DFT results

r2SCAN meta-GGA predicts that a freestanding 1.28-nm-thick (100)-oriented thin film of orthorhombic nickel monosilicide (NiSi) in Pnma (20 atomic layers, both faces Si-terminated and cut 0.87 Å above the next Ni layer, with 5.4 H atoms/nm² adsorbed in an ordered layer on the top face, 300 K, current along [010], by projection on atomic spheres) has a G$_{layer}$/G$_{total}$ (ballistic, layer 12 from the top, Si) of 1.6 %, a G$_{layer}$/G$_{total}$ (ballistic, layer 13 from the top, Si) of 1.8 %, a G$_{layer}$/G$_{total}$ (ballistic, layer 14 from the top, Ni) of 7.9 %, a G$_{layer}$/G$_{total}$ (ballistic, layer 15 from the top, Ni) of 7.4 %, a G$_{layer}$/G$_{total}$ (ballistic, layer 16 from the top, Si) of 2.0 % and a G$_{layer}$/G$_{total}$ (ballistic, layer 17 from the top, Si) of 1.9 %.
PW6B95-D3(BJ)//ωB97X-D3(BJ) predicts that the reactant complex of the gas-phase oxidative addition Ru(cod)(CO)2 + SiH2Cl2 → Ru(SiH2Cl)(cod)Cl(CO)2 (singlet; cod: 1,5-cyclooctadiene) (remark: not checked against measurements) has a H − H(separated reactants) at 298 K of -31.8 kJ/mol.
PBEsol on r2SCAN+rVV10 geometries predicts that a ferroelectric Pca2_1 Hf$_{0.5}$Zr$_{0.5}$O$_{2}$(001) film sandwiched between Ti-terminated TiN(111) electrodes under short-circuit conditions (8 cation planes thick, ordered alloy, rock-salt TiN strained to fit the film, abrupt single-domain model, polarization counted from cubic fluorite, with 1/2 O added for each outermost cation at its top interface, polarized toward the top interface) (remark: not checked against measurements; electrons in the film probably pin an interface's barrier; the reference film became distorted at an interface) has an electron barrier shift ΔΦ$_{e}$ at the upper interface (nonstoichiometric minus stoichiometric) of 0.11 eV.
rev-vdW-DF2 predicts that a parallel bilayer of CdI2-type CaCl2 in AbC CaB stacking (sites lettered from the bottom, anions in capitals) (remark: not checked against measurements) has an interlayer sliding energy measured from the AbC AbC registry of 54.74 meV per unit cell and an interlayer distance between facing atomic planes of 3.674 angstrom.
r2SCAN ΔSCF on r2SCAN+rVV10 geometries gives a C atom (in C5H7CuO2; bonded to H and 2 C) of the adsorbed product of the step Si-H* + Cu(acac)2 → Si-Cu(acac)* + Hacac on Si(100)-(2×1), with one H on each dimer atom (coverage 0.85 per nm²) (remark: not checked against measurements; the product may have lower forms) a C 1s BE shift from C with 4 bonded H neighbors in CH$_{4}$ vapor of -2.26 eV, an initial-state C 1s chemical shift referenced to C bonded to 4 H atoms in the free CH$_{4}$ molecule of 0.54 eV and a core-hole screening part of the C 1s CLS relative to C coordinated to 4 H in an isolated CH$_{4}$ molecule of -2.80 eV.
DFT (PBEsol) predicts that diffusion of the Ni self-interstitial along the coincidence interface of Si-terminated NiSi2(111) with N-terminated TiN(111) (matched at 7:12 surface cells, rotated by 10.9°, TiN strained by -2.8% and -2.8%) (remark: the same calculation in r2SCAN missed its lab check; an idealized interface) has an energy change on moving the defect from bulk NiSi$_{2}$ to the boundary (negative if energetically favourable) of -1.40 eV.
rev-vdW-DF2 gives the reaction Ni(CH2CHCH2)(Cp)* → Ni(CH2CCH2)(Cp)* + H* on Si-terminated NiSi2(111) precovered with 5.2 CH2CHCH2 per nm² (1.15 nm² cell) (remark: the layer has a lower arrangement that the search missed; the surface itself rearranges; counts from the reactant's rearranged layer; the top may be too high, as its layer is in a higher form than the reactant's; the search may have missed a lower arrangement of the layer) a C-H separation at the saddle point for the dissociating bond of 1.80 angstrom, a magnitude of the TS imaginary frequency with the slab atoms held fixed of 726 cm^-1, a net QTAIM charge on the adsorbate in the transition state of -0.78 e and a zero-point energy contribution to the forward activation barrier of -0.18 eV.
r2SCAN+rVV10//rev-vdW-DF2 gives HCOOH(a) → COOH(a) + H(a) on Ru(0001) precovered with 1.3 hexafluoroacetylacetonato ligands/nm² (1.59 nm² cell, hfac: hexafluoroacetylacetonate) (remark: the same calculation in rev-vdW-DF2 missed its lab check on clean surfaces' barriers; the clean surface's cell may differ in width) a transition-state destabilization relative to the clean surface, both energies referenced to the gas (positive = less stable) of -0.13 eV.
PBEsol on rescaled r2SCAN geometries predicts that a freestanding 2.95-nm-thick (110)-oriented thin film of tetragonal tungsten silicide (WSi$_{2}$) in I4/mmm (13 atomic layers, 300 K, current along [1-10]) (remark: not checked against measurements) has a width-normalised Sharvin conductance G$_{Sh}$/W of 10.5 G₀/nm, a ballistic conductance per unit cross-sectional area of 0.277 ×10¹⁵ S/m², a ballistic conductance per unit area relative to bulk of 2.01 and a bulk-normalized conductivity (CRTA, same τ as bulk) of 1.10.
transition-state theory on RPBE-D3(0) on r2SCAN+rVV10 geometries predicts that one Se atom on an unsupported h-BN monolayer with a 21.8° misorientation tilt boundary of five- and seven-membered rings bearing B–B bonds (the relaxed defect's two sides differ, and one is called the upper) (remark: not checked against measurements; bonds of the sheet break open; the atom probably desorbs more easily than it passes; rough, by a factor of ten or more; no tunnelling) has a log10 of the rate of crossing the barrier through the sheet in s⁻¹, from where it lands from above, 25 °C of -79.1 and a log10 of the rate of crossing the barrier through the sheet in s⁻¹, from where it lands from above, 400 °C of -28.2.
r2SCAN+rVV10//rev-vdW-DF2 predicts that the elementary step CH$_{3}$N(CH)CH$_{2}$* + * → CH$_{3}$NCH$_{2}$* + CH* on Al-terminated Ni$_{2}$Al$_{3}$(10-11) (remark: not checked against measurements) has a reaction energy with each species adsorbed separately of -1.55 eV.
r2SCAN meta-GGA gives S substituting for Sc at the coincidence interface of Al3Sc(111) with N-terminated wurtzite AlN(000-1) (one solute atom per 1.16 nm², matched at 4:13 surface cells, rotated by 13.9°, AlN strained by 3.2% and 3.2%) (remark: not checked against measurements; an idealized interface, with no sites tried inside the AlN; the conductor would break within itself first; the fracture surfaces are metastable) an E$_{FS}$^seg, bulk Al$_{3}$Sc substitutional site to Al$_{3}$Sc fracture surface (negative if bound) of -3.73 eV.
PBEsol on r2SCAN geometries predicts that Os migration by the vacancy mechanism in NbN in P-6m2 (on N's site, paired with a vacancy of N) (remark: the same calculation in r2SCAN missed its lab check; may not be converged with the cell's size) has a Q at fixed vacancy concentration of 1.24 eV.
LAK on r2SCAN geometries gives Si$_{3}$Ge:As (P-4m2, [As] = 3.8×10²⁰ cm⁻³, 1.04% of Si sites) (ordered alloy, periodic array of neutral dopants, site beside 2 Si and 2 Ge, at the undoped r2SCAN lattice, site symmetry mm2, no spin-orbit coupling) (remark: the same calculation in HSE06 missed its lab check; another form is close in energy, and other methods may prefer it) a theoretical bandgap shift upon doping, measured between the host-like band edges of -0.006 eV.
LAK on r2SCAN geometries gives an In atom (neighbours O at 2.06, 2.07, 2.15, 2.27 and 2.36 Å; nearest metal Zn at 3.05 Å; 5.45 Å from the defect) at an O vacancy holding one H (charge 0; as H on metal; the missing O was bonded to 2 In, 1 Ga and 1 Zn; nearest metals In at 2.1 Å, Zn at 2.2 Å, In at 2.3 Å, Ga at 3.2 Å and Ga at 3.4 Å) in amorphous InGaZnO$_{4}$ quenched at 270 K/ps (remark: not checked against measurements; a learned potential made the glass; it may ionize in a larger cell; the isotropic part lacks core polarization; this form is never the stable one in HSE06) an isotropic hyperfine interaction with the indium-115 nucleus of 86.0 MHz, a principal ¹¹⁵In hyperfine coupling constant of least magnitude of 84.0 MHz, a principal value of A(¹¹⁵In) with the second-largest magnitude of 84.0 MHz and a principal value of A(¹¹⁵In) with the largest magnitude of 88.0 MHz.
rev-vdW-DF2 predicts that hydrogen transfer from adsorbed CH$_{3}$CCHC to the Si-terminated HfSi(210) surface (b < c < a setting) to form adsorbed CH$_{2}$CCHC (remark: this method missed its lab check) has an activation barrier relative to the adsorbed reactant of 0.91 eV.
r2SCAN+rVV10 gives NaCl-type ZnO with 25% Li and 25% Al substitution on the cation sublattice (stress-free, one quasi-random Zn24Li12Al12O48 cell) an average effective coordination number of O of 5.3 and a mean O bond length of 2.034 angstrom.
rev-vdW-DF2//r2SCAN+rVV10 predicts that the etch step (*Ge)GeF3 + Cl2(g) → *GeCl + GeClF3(g) (Cl2 breaking the last Ge-Ge back bond; once the site has reacted with 2 F2) on Ge(111) terminated with one F per outermost Ge atom (1.25 nm² cell) (remark: not checked against measurements; an adsorbed atom starts beneath the surface) has an energy of the separated products relative to the separated reactants of -2.18 eV.
r2SCAN+rVV10 predicts that the band of the torsion of OH bonded to Si (one mode per cell) at the reacting site after the step O-H* + SiMe3(OEt) → O-SiMe2(OEt)* + CH4 on α-cristobalite SiO2(101) with 4.9 single silanols per nm² (1.6 nm² cell) (remark: not checked against measurements; the product may have lower forms; less sure, as it couples to atoms that were held) has an absolute IR intensity A per cell (E-field perpendicular to the surface) of 5.4 km/mol.
LC-ωPBE-D3(BJ)/SMD//B3LYP-D4 gives the aqueous cleavage of the Si-Si bond of SiH3-SiH3 (a cluster model of silicon) by F⁻ (1 further explicit water, etchant at 1 mol/L, associative path) (remark: this method missed its lab check; with so few waters the separated reactants lie too high, so the etchant seems too reactive) a relative Gibbs energy of the pre-reactive complex (25 °C, separated reactants as zero) of 26.5 kJ/mol, a free energy of intermediate 1 (adduct) at 25 °C with respect to the separated reactants of 22.8 kJ/mol, a ΔG(separated reactants → Int2) at 25 °C, with the bond cleaved and a new substituent on the central atom of 64.6 kJ/mol, a Gibbs free energy change ΔG from the free reactants to the 3rd intermediate (bond broken, central atom bearing a new group) at 25 °C of 61.7 kJ/mol, a ΔG‡ of TS4 (H transfer) measured from the separated reactants at 25 °C of 61.0 kJ/mol and a ΔG(separated reactants → product complex) at 25 °C of -53.5 kJ/mol.
DFT (PBEsol) gives polar orthorhombic (Pca21) Hf0.5Zr0.5O2 with Mg on 6.25% of the cation sites and W on 6.25% of the cation sites (stress-free, one quasi-random Hf14Zr14Mg2W2O64 cell, uniform polarization reversal with the polar and spacer layers swapping roles) (remark: not checked against measurements; another path to the same state is lower) a transition-state energy for polarization switching, relative to the initial polar state of 70.8 meV per formula unit.
r2SCAN on r2SCAN+rVV10 geometries gives the adsorbed product of the step Co(CO)3(NO) → Co(CO)2(NO)* + CO on OH-terminated m-HfO$_{2}$(-111) (terminal OH: 2.3 nm⁻², bridging OH: 2.3 nm⁻²) (coverage 0.76 per nm²) (remark: the product may have lower forms) a ΔE$_{vac}$ (adsorbate-covered minus adsorbate-free surface) of 0.37 eV.
r2SCAN meta-GGA gives an O atom (bonded to 3 Ga; 1.76 Å from the defect) at interstitial H (charge -1; as a hydroxyl; nearest metals Ga at 2.3 Å, Ga at 2.5 Å, Ga at 2.6 Å, Ga at 2.7 Å and Ga at 2.7 Å) in In-Ga-O in the amorphous phase (In:Ga at. ratio 1:5) (remark: such values missed their lab check; a learned potential made the glass; metals trap two of the electrons, and in HSE06 such forms are almost never as stable as charge +1; includes a lasting rearrangement of the glass) a ¹⁷O quadrupolar coupling constant C_Q of 3.40 MHz and an EFG tensor asymmetry of 0.32.
PBE0-D3(BJ)//ωB97X-D3(BJ) predicts that gaseous Ti(MeCp)H3 (name: trihydrido(methylcyclopentadienyl)titanium) (remark: not checked against measurements) has an ionization energy without geometry relaxation of 9.26 eV, an AIE (cation rearranges) of 7.53 eV, an EA_v of 0.66 eV, an adiabatic electron affinity of 1.10 eV and a VDE (anion) of 1.38 eV.